When Cr3FeAs4 (P2/m, #10) is calculated with r2SCAN, the calculated band gap is 0.00 eV.
We ran PBE on fluorite-type PtSn2 and found that its density of states within about 0.2 eV of the Fermi level is 0.333 states/eV per atom and its mean Fermi velocity is 9.108 10⁵ m/s.
We ran PBEsol on PtNi2 (Immm, #71) (uniaxial strain ∥ [100]: -1%) and found that its density of states within about 0.2 eV of the Fermi level is 1.496 states/eV per atom, its mean Fermi velocity is 2.727 10⁵ m/s, its spin polarisation near the Fermi level is -68.19 %, its largest spin moment on one atom is 0.709 μB, its energy relative to the unstrained cell is 1.239 meV/atom and its uniaxial stress, positive in tension is -3.178 GPa.
When AgCuIn (P3m1, #156) is calculated with LDA (remark: doubtful), the mean Fermi velocity is 10.63 10⁵ m/s.